Computed values

Calculations on KNa₂VO₄ (I-42m, No. 121) (2.5 GPa) with LDA+U yield a lowest optical phonon frequency at Γ (imaginary shown as negative) of 149.9 1/cm.

With PET-OMat-S (machine-learned potential), we obtain for AgNiZn₂ (P4/mmm, No. 123) (remark: without LO-TO splitting) a highest Γ-point phonon frequency of 209 1/cm.